First-principles data

| crystal | system | method | remark | result |
|---|---|---|---|---|
| amorphous indium gallium oxide with an atomic In:Ga ratio of 2:1 | In atom (bonded to 7 O; 3.90 Å from the defect) at an O vacancy (charge 0; the missing O was bonded to 4 In; nearest metals In at 1.8 Å, In at 1.9 Å, In at 2.4 Å, In at 2.5 Å and Ga at 3.5 Å) | DFT (r2SCAN) | such values missed their lab check, which had only other elements; a learned potential made the glass | quadrupole coupling C_Q of ¹¹⁵In -243 MHz; field-gradient asymmetry η 0.72 |
| short-circuited Pt(111)/wurtzite Al0.67Sc0.33N(0001)/Pt(111) capacitor | N = 8 cation planes, ordered alloy, minority cation in zigzag chains, fcc Pt strained to the film, abrupt monodomain model, Hf in all outermost cation sites at the top interface, polarization directed toward the bottom interface | r²SCAN+rVV10 | not checked against measurements | shift of the top interface's electron barrier from the stoichiometric interface's 0.66 eV |
| reaction Al(iPr-amd)(CH3)2* → Al(CH3)2* + iPr-amd* on Al/Cu-terminated θ-CuAl2(101) | iPr-amd: N,N'-diisopropylacetamidinate | optB88-vdW//rev-vdW-DF2 | this method puts whole depositions too far uphill | reaction energy (each species adsorbed separately) 0.05 eV |
| amorphous InGaZnO4 containing an O_i defect | site whose relaxed geometry at charge 0 is a peroxide anion, neighbors Ga at 1.95 and 2.16 Å for one O, Zn at 1.99 Å and Ga at 2.03 Å for its partner, E_F at the bottom of the conduction band, ½O2 as reference | HISS | a learned potential made the glass; not checked against measurements, and a related check on crystals missed; one site in one model; includes a lasting rearrangement of the glass | formation energy (charge -2) -1.67 eV |